Calculated properties

## rhombohedral HIrS2 (R3m)
DFT (r2SCAN) results
volume: 16.7 Å³/atom

## rhombohedral ZnSnCl6 (R-3)
DFT-PBEsol results
volume: 22.7 Å³/atom